First-principles data

* Ru(0001) with adsorbed SiCl4: optB88-vdW//rev-vdW-DF2 (remark: the same calculation in rev-vdW-DF2 missed its lab check) adsorption energy E_ads (negative = bound) -0.63 eV, ΔE_f (vs. HCl(g), SiH4(g), H2(g)) -3.89 eV